DFT results

Compound; Symmetry; Case; Theory; Remark; Result; experimental value
CuHg2GaSe4; No. 82; +0.75% shear deformation between [110] and [001]; SevenNet-0 (machine-learned potential); -; lowest optical phonon frequency at Γ (imaginary shown as negative) 29.23 1/cm; -
TiNiGe; No. 62; +1.5% (001) biaxial strain; PET-OMat-S+D3(BJ) (machine-learned potential); -; lowest optical phonon frequency at Γ (imaginary shown as negative) 105.3 1/cm; -
Zr2MgAl; No. 47; -; SevenNet-0 (machine-learned potential); doubtful: it relaxed to a cell whose proportions differ from the given one's by over 8%; lowest optical phonon frequency at Γ (imaginary shown as negative) 74.51 1/cm; -
Ca4BiTe2Br; No. 139; under 0.5 GPa; MACE-MPA-0 (machine-learned potential); -; lowest optical phonon frequency at Γ (imaginary shown as negative) 53.32 1/cm; -
Al2GeO5; No. 63; -; r2SCAN+D3(BJ); -; "lowest optical phonon frequency at Γ (imaginary shown as negative) 163.4 1/cm; average ε∞ 3.171; directionally averaged long-wavelength refractive index 1.781"; -
In2PN; No. 156; -; GGA-PBEsol; -; lowest optical phonon frequency at Γ (imaginary shown as negative) 32.85 1/cm; -
MgZrAuPd; F-43m; -; EAM (force field); -; lowest optical phonon frequency at Γ (imaginary shown as negative) 104.6 1/cm; -
Sr2AgO2I; No. 166; using the Sr2AgO2Br cell parameters; PET-MAD-S 1.6 (machine-learned potential); -; lowest optical phonon frequency at Γ (imaginary shown as negative) 57.73 1/cm; -
Nb2PtNi; No. 139; -; PET-OMat-S (machine-learned potential); -; lowest optical phonon frequency at Γ (imaginary shown as negative) 138.6 1/cm; -
FeRh3Al2; No. 123; +3% strain along [100], no Poisson relaxation; SevenNet-l3i5 (machine-learned potential); -; lowest optical phonon frequency at Γ (imaginary shown as negative) 75.68 1/cm; -
SrZn2Bi2; P-3m1; -; PET-MAD-S 1.6 (machine-learned potential); -; lowest optical phonon frequency at Γ (imaginary shown as negative) 34.67 1/cm; -
ScTi2PdN; No. 140; -; GGA-PBEsol; -; "lowest optical phonon frequency at Γ (imaginary shown as negative) 64.92 1/cm; phonon-limited basal-plane resistivity at 300 K 57.82 micro-ohm cm; phonon-limited electrical resistivity ρc at 300 K 47.96 micro-ohm cm; electron-phonon coupling constant λ 0.261; electron mean free path (EMFP) at 300 K 5.188 nm"; -
PdPtNi2GeSi; No. 99; -; MACE-MPA-0 (machine-learned potential); -; lowest optical phonon frequency at Γ (imaginary shown as negative) 84.15 1/cm; -
PbPtS3Te; P3m1; -; rVV10; -; lowest optical phonon frequency at Γ (imaginary shown as negative) 13.06 1/cm; -
Sn2GeSi9; No. 156; +2.4% [0001] uniaxial strain; SevenNet-l3i5 (machine-learned potential); -; lowest optical phonon frequency at Γ (imaginary shown as negative) 37.55 1/cm; -
ScAl2B2N5; No. 44; -; PET-OMat-S (machine-learned potential); -; lowest optical phonon frequency at Γ (imaginary shown as negative) 124.5 1/cm; -
V6AgNi; No. 200; -; PET-OMat-S (machine-learned potential); -; lowest optical phonon frequency at Γ (imaginary shown as negative) 125.8 1/cm; -
TaNi6Sn; No. 123; -2% (110) biaxial strain; r²SCAN; -; lowest optical phonon frequency at Γ (imaginary shown as negative) 123.9 1/cm; -
K3Ta2SbO9; No. 164; -; r2SCAN+D3(BJ)-ATM; -; "lowest optical phonon frequency at Γ (imaginary shown as negative) 160.5 1/cm; average ε∞ 4.398; directionally averaged long-wavelength refractive index 2.097; birefringence (ne − no) -0.012"; -
BaAg2Si2; I4/mmm; -; r²SCAN; -; lowest optical phonon frequency at Γ (imaginary shown as negative) 66.54 1/cm; -
Mg2SiO4; No. 36; under 20 GPa; GGA-PBEsol; -; "lowest optical phonon frequency at Γ (imaginary shown as negative) 114.0 1/cm; average ε∞ 3.242; directionally averaged long-wavelength refractive index 1.801"; Mg2SiO4 (forsterite) at ambient pressure: refractive index = 1.65 (at 589 nm, mean of principal indices)
Y3GaO; No. 221; -; GGA-PBEsol; -; "lowest optical phonon frequency at Γ (imaginary shown as negative) 106.9 1/cm; electron-phonon coupling constant λ 0.357; electron mean free path (EMFP) at 300 K 6.599 nm"; -
Al3BN2As2; No. 8; -; PET-MAD-S 1.6 (machine-learned potential); -; lowest optical phonon frequency at Γ (imaginary shown as negative) 124.0 1/cm; -
Pt3Au2; P-3m1; -; HSE06; -; lowest optical phonon frequency at Γ (imaginary shown as negative) 24.68 1/cm; -
RbTcF6; No. 225; -; GGA-PBEsol; -; lowest optical phonon frequency at Γ (imaginary shown as negative) 13.82 1/cm; -
Co5Pd; No. 164; under 5 GPa; MEAM (force field); -; lowest optical phonon frequency at Γ (imaginary shown as negative) 76.36 1/cm; -
YSc5WO12; P1; +1% biaxial strain in the (001) plane; GGA-PBEsol; -; "lowest optical phonon frequency at Γ (imaginary shown as negative) 117.0 1/cm; average ε∞ 5.157; directionally averaged long-wavelength refractive index 2.271"; -
MgZrCo; No. 63; under 9 GPa; GGA-PBEsol; -; lowest optical phonon frequency at Γ (imaginary shown as negative) 102.2 1/cm; -
AgTl2GaF6; No. 164; -; GGA-PBEsol; -; "lowest optical phonon frequency at Γ (imaginary shown as negative) 33.47 1/cm; average ε∞ 2.941; directionally averaged long-wavelength refractive index 1.715; birefringence (ne − no) -0.043"; -
CoNiCuSn2; No. 156; -; r²SCAN; -; lowest optical phonon frequency at Γ (imaginary shown as negative) 108.8 1/cm; -
LuCoPO; No. 129; biaxially strained by +1.5% in the (001) plane, cell otherwise fixed; GGA-PBEsol; -; lowest optical phonon frequency at Γ (imaginary shown as negative) 61.36 1/cm; -
ScSn; No. 63; -; LDA; -; lowest optical phonon frequency at Γ (imaginary shown as negative) 72.54 1/cm; -